## tetragonal CdSnWO6 (space group P42nm, #102)
GAM results
directional harmonic mean hole mass ⟨1/m_h*⟩⁻¹: 2.174 m0

## monoclinic Gd2Si2O7 (space group P21/c, #14), (010) face, 16.5 Å thick film
vdW-DF2 results
conduction band minimum below the vacuum level: 3.84 eV